Ga$_{2}$MgGeN$_{4}$ in I$\bar{4}$2m, no. 121, uniaxially strained by -1% along [001] by r²SCAN (remark: without LO-TO splitting) => maximum zone-center phonon frequency (no LO-TO splitting) 730 cm⁻¹